Computed values

Within r2SCAN+rVV10, C22H28MnN4O6 (space group P-1, #2) is found to have a K/G of 2.74, a v_l of 4.50 km s⁻¹, a shear-wave speed c_s of 2.23 km s⁻¹, a v_m of 2.50 km s⁻¹, a θ_D of 362 K and a theoretical minimum κ_L of 1.2 W/mK. KHgScF6 (space group P-31c, #163) was studied in r2SCAN shifted to the HSE06 gap, where its long-wavelength refractive index equals 1.48, its ε_∞ equals 2.19, its index of refraction at 589 nm equals 1.49, its Δn (long-wavelength limit) equals 0.044, its refractive-index anisotropy at 589 nm equals 0.047 and its reciprocal dispersive power equals 57. Within DFT-r2SCAN, Ag5In2F12 (space group C2/m, #12) is found to have an elastic stiffness C44 of 4.7 GPa, an elastic stiffness C55 of 18.9 GPa, an elastic stiffness C66 of 9.8 GPa, an elastic stiffness C15 of 12.8 GPa, an elastic stiffness C25 of 19.0 GPa and an elastic stiffness C35 of 25.9 GPa. Within r2SCAN+rVV10, α-ZnC2O4·2H2O is found to have a zinc electric field gradient (V_zz) of 3.45 ×10²¹ V/m², an asymmetry parameter of the electric field gradient at Zn of 0.64, a magnitude of C_Q(Zn) of 10.2 MHz, a highest NQR transition frequency for Zn of 2.86 MHz, a carbon electric field gradient (V_zz) of 3.61 ×10²¹ V/m² and an asymmetry parameter of the electric field gradient at C of 0.29.